| compound | space group | system | functional | result |
|---|---|---|---|---|
| Nb<sub>5</sub>In<sub>3</sub> | Cmmm, No. 65 | - | hybrid DFT (HSE06) | volume 19 Å3/atom |
| Rb2MgGeTe4 | I-42m | -0.8% biaxial strain in the (100) plane | DFT (r2SCAN) | unit-cell parameter c 7.180 Å; crystal density 4.551 g/cm^3; mean nearest-neighbor separation 2.886 Å; minimum distance from Mg to its nearest neighbors 2.829 Å; d<sub>max</sub> from Mg to its first coordination shell 2.829 Å; ε<sub>⊥</sub> (normal to the (100) plane) 0.498 % |
| HfNi2Si2 | I4/mmm | +1% uniaxial strain along [001] | DFT (r2SCAN) | volume 13 Å3/atom |
| Ti<sub>4</sub>W | I4/m, No. 87 | - | hybrid DFT (HSE06) | formation enthalpy 0.1 eV atom⁻¹ |